DFT results

Crystal, Symmetry, Functional, CIE 1976 lightness, a*, CIE b*, Chroma C*
MgNi6Al8, "R-3, no. 148", r2SCAN meta-GGA, 72, -2, 6, 6
CaIr4B4, "P4_2/n, no. 86", r2SCAN meta-GGA, 74, -2, 2, 3